one Br atom on a free-standing trigonal-prismatic (1H) WS2 monolayer with one missing S in each face at the closest possible spacing by transition-state theory on rev-vdW-DF2 on r2SCAN+rVV10 geometries (remark: not checked against measurements; bonds of the sheet break open; new bonds form within the sheet; an electronic state is unsure; the atom probably desorbs more easily than it passes; rough, by a factor of ten or more; no tunnelling) => log₁₀(k/s⁻¹) for through-sheet barrier crossing from the landing site at 25 °C -67.6, log₁₀(k/s⁻¹) for through-sheet barrier crossing from the landing site at 400 °C -23.0